Formula, Space group, Theory, Remark, ΔHf [eV/atom]
AgScSrTe3, #63, PET-OMat-S+D3(BJ) (machine-learned potential), -, -1.11
Hf4BiAsP2, P-6m2, SG4, doubtful: it includes the strain energy of another functional's geometry, -1.09